{"formula": "AlRu2Sc3", "sg": "P4/mmm", "xc": "OFR2", "density of electronic states g(E) within roughly 0.4 eV on either side of the Fermi level [states/eV per atom]": 0.504}
{"formula": "Mn3SiGe", "sg": "R-3m", "xc": "PET-OMat-S (machine-learned potential)", "C44 [GPa]": 67.86, "highest Γ-point phonon frequency of the simulation cell [cm⁻¹]": 374.9, "ΔE_mix vs. R-3m Mn3Ge2 and R-3m Mn3Si2 [meV atom⁻¹]": -9.423, "ν (Hill average)": 0.258, "longitudinal wave speed c_L in a polycrystal [km s⁻¹]": 6.001, "v_t (polycrystal) [km s⁻¹]": 3.426}
{"formula": "(1 1 0) CuAu3Hf2 surface", "sg": "P4mm", "case": "d_slab = 4.9 Å", "xc": "DFT-PBEsol", "remark": "doubtful", "density of electronic states g(E) within roughly 0.2 eV on either side of the Fermi level [states/eV per atom]": 0.372}
{"formula": "V2Mg3O8", "sg": "Cmce", "case": "phosphorus atom occupying an oxygen lattice site (P_O) (site 1 of 3), site fraction 1/16", "measured": "undoped V2Mg3O8 (Cmce): optical gap 3.85 eV (fundamental absorption boundary, optical absorption)", "xc": "LAK", "theoretical widest gap in the density of states around E_F [eV]": 1.175, "theoretical gap between the highest occupied and lowest unoccupied levels [eV]": 0.595}
{"formula": "PdKH", "sg": "Cmcm", "xc": "DFT (LDA)", "remark": "doubtful", "reciprocal of the direction-averaged inverse hole effective mass [m_e]": 1.273}
{"formula": "Al4Pt3Sr2Ge", "sg": "P-4m2", "xc": "rev-vdW-DF2", "density of electronic states g(E) within roughly 0.4 eV on either side of the Fermi level [states/eV per atom]": 0.491}
{"formula": "V2Mg2O7", "sg": "C2/m", "measured": "V2Mg2O7 (phase not stated): formation enthalpy -2834.5 kJ/mol, or -2.6707 eV/atom (298 K)", "xc": "MS1", "remark": "doubtful: it includes the strain energy of another functional's geometry", "heat of formation [eV atom⁻¹]": -2.64}
{"formula": "Pt5Rh3", "sg": "C2", "xc": "DFT (r2SCAN)", "density of electronic states g(E) within roughly 0.4 eV on either side of the Fermi level [states/eV per atom]": 1.532}